Crystal	Space group	Case	Method	Substitution energy [eV]
ordered Ge2.5Si4.5C	Cm, no. 8	Pb_Si (site 6 of 9), substituted fraction x = 1/27	PET-MAD-S 1.6 (machine-learned potential)	1.77